{"compound": "At2 Pb1", "space_group": "P63mc, hexagonal", "method": "LDA", "m_e* [m₀]": 0.19}
{"compound": "Br4 Cl2 K2 Se1", "space_group": "I4/m, tetragonal", "method": "PBEsol", "m_e* [m₀]": 0.50}